Formula & Space group & Case & Functional & Result \\
\hline
NiO2 & Fm-3m & - & MS0 & density of states within about 0.2 eV of the Fermi level 0.744 states/eV per atom; mean Fermi velocity 2.742 10⁵ m/s \\
gold tin antimonide AuSnSb & #216 & - & PET-OMAD-S (machine-learned potential) & energy relative to the P-43m structure -6.12 meV/atom \\
barium uranium magnesium sulfide Ba$_{2}$UMgS$_{6}$ & #225 & - & GGA-PBEsol & bulk modulus 61 GPa \\
intermetallic RbPbBi & #186 & +2% biaxial strain in the (11-20) plane & HSE & calculated smallest direct gap 0.531 eV; energy relative to the unstrained cell 3.187 meV/atom; mean in-plane stress, positive in tension 0.611 GPa \\
Al$_{7}$As$_{4}$Sb$_{3}$ & #146 & +0.8% uniaxial strain along [0001] & GGA-PBEsol & volume 25.6 Å³ per atom \\
P9Se4S2 & P-1 & - & GGA-PBEsol & density of states within about 0.4 eV of the Fermi level 0.239 states/eV per atom \\
C$_{10}$H$_{4}$N$_{2}$S$_{2}$ & #14 & +2% biaxial strain in the (010) plane & rVV10 & mean electron mass 2.37 electron masses \\
intermetallic Ti$_{3}$Mn$_{5}$Co$_{3}$Zn & #156 & - & GGA-PBEsol & density 7.700 g/cm³; mean distance to the nearest neighbour 2.412 Å; lattice constant a 4.664 Å; lattice constant c 7.561 Å; mean distance from the Ti site to its 16 nearest neighbours 2.756 Å \\
titanium tantalum germanide TiTa$_{5}$Ge$_{3}$ & #146 & +1.6% biaxial strain in the (0001) plane & GGA-PBEsol & volume 17.8 Å³ per atom \\
thallium copper selenide TlCu$_{3}$Se$_{2}$ & #12 & +1.5% biaxial strain in the (001) plane & HSE & calculated band gap 1.06 eV \\
C$_{24}$H$_{15}$PF$_{6}$O$_{8}$S$_{8}$ & #2 & - & HISS+SOC & calculated smallest direct gap 0.219 eV \\
ordered Mg$_{0.5}$Zn$_{0.5}$Te & #31 & - & DD-RSH-CAM & calculated band gap 2.89 eV \\